Simulation summary

* Al4S4TeSe (Cm): rev-vdW-DF2 bulk modulus 32 GPa
* Y2Ir2O7 (Fd-3m): r2SCAN bulk modulus 218 GPa
* Y4InGa3Al8 (I4/mmm): MACE-MPA-0 (machine-learned potential) bulk modulus 66 GPa
* CaF2 (P4_2/mnm): PBE0 bulk modulus 68 GPa; vs measured: CaF2 (Fm-3m): bulk modulus = 84.5 GPa (adiabatic)
* Al3Sb2As (Cmcm): r2SCAN bulk modulus 71 GPa
* Ti6PdSb (Pm-3): HSE06 bulk modulus 139 GPa
* FePt2Ni (C2/m): MACE-MPA-0 (machine-learned potential) bulk modulus 217 GPa
* Cu2GeS3 (Cmc2_1): SevenNet-0 (machine-learned potential) bulk modulus 72 GPa
* Ag2Al2S3Te (C2): PET-OMAD-S (machine-learned potential) bulk modulus 61 GPa
* Nb2S9 (P-1): MACE-MPA-0+D3(BJ) (machine-learned potential) bulk modulus 24 GPa
* Ag2HgGeS2Te2 (C2): r2SCAN bulk modulus 43 GPa
* SrCaPt2SiGe5 (Amm2): MACE-MPA-0 (machine-learned potential) bulk modulus 76 GPa
* rock-salt HgPo: PET-MAD-S 1.6 (machine-learned potential) bulk modulus 44 GPa
* HfTiS4 (P21): SevenNet-l3i5 (machine-learned potential) bulk modulus 65 GPa
* Y2ScRh3 (P4/mmm): PET-MAD-S 1.6 (machine-learned potential) bulk modulus 111 GPa
* Ni2CuIn2 (P-3m1): PBEsol bulk modulus 122 GPa
* BaAl2S2Se2 (Cccm): PET-OMat-S (machine-learned potential) bulk modulus 29 GPa
* HgZn2Se2Te (P3m1): PBEsol bulk modulus 54 GPa
* Rb2Se5 (C2/m): PBEsol bulk modulus 18 GPa
* Sc5MnCu4 (P4/mmm): r2SCAN (remark: doubtful) bulk modulus 85 GPa
* CuSn2As3 (Cc): MACE-MPA-0 (machine-learned potential) bulk modulus 51 GPa
* WP4 (C2/c): PET-MAD-S 1.6 (machine-learned potential) bulk modulus 140 GPa
* awaruite (FeNi3): EAM (force field) bulk modulus 298 GPa
* Ga7AlP4As4 (P3m1): PBEsol bulk modulus 77 GPa